With r2SCAN, we obtain for the 13 O atoms (those within 4 Å of the defect) at an O vacancy (charge +2; the missing O was bonded to 3 Ga; nearest metals Ga at 2.1 Å, Ga at 2.1 Å, Ga at 2.2 Å, Ga at 3.1 Å and Ga at 3.1 Å) in amorphous Ga2O3 (remark: not checked against measurements; a learned potential made the glass; without the cell's charged background, about 0.2 eV higher per unit of positive charge) a mean initial-state O 1s core-level shift (CLS) in binding energy vs. the same atoms without the defect of 0.46 eV.

Calculations on a Ga atom (bonded to 4 O; 3.10 Å from the defect) at interstitial H (charge +1; as a hydroxyl; nearest metals Ga at 2.2 Å, In at 2.6 Å, In at 3.0 Å, Ga at 3.1 Å and In at 3.2 Å) in amorphous In-Ga oxide (In:Ga = 3:1) with HSE06 on r²SCAN geometries (remark: such values missed their lab check; a learned potential made the glass; the sign means little, as η is near 1) yield a ⁷¹Ga QCC (C_Q) of 21.2 MHz.

With rev-vdW-DF2, we obtain for the reaction Nb(Cp)* → Nb(cyclo[CCHCHCHCH])* + H* on Si-terminated NbSi2(10-12) precovered with 15.6 Si per nm² (1.53 nm² cell) (remark: this method missed its lab check on clean surfaces' barriers; the layer has a lower arrangement that the search missed; the saddle has no imaginary mode on a rigid slab; the surface itself rearranges; counts from the reactant's rearranged layer; the layer is metastable; the barrier may be too low, as DFT didn't follow the whole path; the saddle is mainly another motion than the bond's breaking) a transition-state destabilisation relative to the clean surface, both energies referenced to the gas (positive = less stable) of 0.19 eV.

With HSE06, we obtain for an O atom (bonded to 3 Al at 1.79 to 1.91 Å; 2.5 Å from the defect's centre; 2.8 Å into the amorphous Al2O3 from the interface) at an O vacancy (charge 0; 3.1 Å into the amorphous Al2O3 from the interface) in a stack of a-HfO₂/a-Al₂O₃ stack (remark: one small model of the interface) a net charge on O from ground-state IAO population analysis of -0.89 e.